First-principles data

SnSi₅C₃Ge₃ (P3m1), +1% uniaxial strain along [0001] by GGA-PBE => density of electronic states g(E) within roughly 0.4 eV on either side of the Fermi level 0.137 states/eV per atom, strain energy E_s 1.245 meV per atom, uniaxial stress σ (positive in tension) 2.417 GPa
WMoGeSi3 (P4mm), +1.2% biaxial strain in the (001) plane by LDA (remark: doubtful) => density of electronic states g(E) within roughly 0.4 eV on either side of the Fermi level 0.133 states/eV per atom
Cu₁₀ScSr (P6/mmm) by r²SCAN => density of electronic states g(E) within roughly 0.4 eV on either side of the Fermi level 0.466 states/eV per atom
GeGa4Te7 (P-3m1) by rVV10 => density of electronic states g(E) within roughly 0.4 eV on either side of the Fermi level 0.494 states/eV per atom
VAlO3 (R3c), no spin by GGA-PBE => density of electronic states g(E) within roughly 0.4 eV on either side of the Fermi level 0.992 states/eV per atom, energy relative to the solution obtained from ferromagnetic initial spins 614.4 meV per V atom
Nb₃P (I4̄2m), on the lattice of Mo3P by r²SCAN => density of electronic states g(E) within roughly 0.4 eV on either side of the Fermi level 0.723 states/eV per atom
FeCa₂SbO₆ (P2₁/m) by optB88-vdW (remark: not the ground state; doubtful) => density of electronic states g(E) within roughly 0.4 eV on either side of the Fermi level 0.196 states/eV per atom, spin polarization near the Fermi level -47.82 %
GaFe₂ (Cmmm) by GGA-PBE => density of electronic states g(E) within roughly 0.4 eV on either side of the Fermi level 0.811 states/eV per atom, highest spin magnetic moment among all atomic sites 1.938 μ_B
Al₆La (P4/nbm) by PBE+D3(BJ) => density of electronic states g(E) within roughly 0.4 eV on either side of the Fermi level 0.308 states/eV per atom
LiInO (P4̄2m) by GGA-PBEsol => density of electronic states g(E) within roughly 0.4 eV on either side of the Fermi level 0.276 states/eV per atom
ordered W₀.₂₅Mo₀.₇₅C (P6₃/mmc), -1.2% biaxial strain in the (0001) plane by GGA-PBEsol => density of electronic states g(E) within roughly 0.4 eV on either side of the Fermi level 0.315 states/eV per atom, strain energy E_s 6.716 meV per atom, mean biaxial stress (tension positive) -8.864 GPa
Mn₂Sr₃O₅Br₂ (I4/mmm) by LDA => density of electronic states g(E) within roughly 0.4 eV on either side of the Fermi level 0.190 states/eV per atom, spin polarization near the Fermi level 25.78 %, highest spin magnetic moment among all atomic sites 3.075 μ_B
Sn3C2Ge (P3m1), -3.6% biaxial strain in the (0001) plane by GGA-PBEsol => density of electronic states g(E) within roughly 0.4 eV on either side of the Fermi level 0.346 states/eV per atom, mean biaxial stress (tension positive) -0.771 GPa
AlBP₂ (P3m1) by LDA => density of electronic states g(E) within roughly 0.4 eV on either side of the Fermi level 0.309 states/eV per atom
TiTaNb5N7 (I4mm), at 8 GPa by r2SCAN+rVV10 => density of electronic states g(E) within roughly 0.4 eV on either side of the Fermi level 0.405 states/eV per atom
ZrMoN2 (P3m1) by LAK => density of electronic states g(E) within roughly 0.4 eV on either side of the Fermi level 0.408 states/eV per atom